{"formula": "Ag8Cu", "sg": "R-3", "case": "(0001) surface, 13.8 Å film", "xc": "r2SCAN+SOC", "density of states within about 0.2 eV of the Fermi level [states/eV per atom]": 0.308}
{"formula": "SrAg4", "sg": "I4/mmm", "xc": "DFT-LDA", "density of states within about 0.2 eV of the Fermi level [states/eV per atom]": 0.359}
{"formula": "rhombohedral trinickel diselenide(10-10)", "sg": "R32", "case": "8.6 Å thick film", "xc": "HSEsol", "density of states within about 0.2 eV of the Fermi level [states/eV per atom]": 0.284}
{"formula": "Zr3Nb2N5(110)", "sg": "C2/m", "case": "12.0 Å thick film", "xc": "DFT (PBEsol)", "density of states within about 0.2 eV of the Fermi level [states/eV per atom]": 0.369}
{"formula": "SrPtZn(100)", "sg": "P4/nmm", "case": "6.5 Å thick film", "xc": "r2SCAN meta-GGA", "density of states within about 0.2 eV of the Fermi level [states/eV per atom]": 0.261}
{"formula": "In2AlF6(010)", "sg": "C2/m", "case": "14.5 Å thick film", "xc": "r2SCAN+D4", "density of states within about 0.2 eV of the Fermi level [states/eV per atom]": 0.052}
{"formula": "Ta2VSi2", "sg": "P4/mbm", "case": "(100) surface, 6.4 Å film", "xc": "r2SCAN meta-GGA", "density of states within about 0.2 eV of the Fermi level [states/eV per atom]": 0.919}
{"formula": "Ti3PdNi2", "sg": "P4/mmm", "case": "(101) surface, 10.8 Å film", "xc": "vdW-DF2", "density of states within about 0.2 eV of the Fermi level [states/eV per atom]": 1.218}